Simulation summary

a single Ir adatom on W(110) under 3% of biaxial tension was studied in r2SCAN+rVV10, where its distance to the closest W atom at the transition state for the easiest surface hop equals 2.38 angstrom, its height above the topmost atom of the clean surface at the saddle point of the lowest-barrier hop equals 1.84 angstrom, its Bader charge at the saddle point of the lowest-barrier hop equals -0.86 e and its adatom spin moment magnitude (Hirshfeld) at the lowest-barrier hopping saddle point equals 0.00 Bohr magnetons.